First-principles data

crystal & space group & method & heat of formation [eV/atom] \\
\hline
hexagonal MgAu$_{2}$Ga & P6$_{3}$/mmc & DFT-r2SCAN & -0.45 \\